r²SCAN predicts that a phosphorus atom occupying a sulfur lattice site (PS) (site 2 of 2) in ordered ZnS0.5Se0.5 (space group I-42m) (doped with 25% phosphorus) has a calculated largest energy gap near the Fermi level of 2.059 eV and a calculated E_LUMO − E_HOMO of 0.000 eV.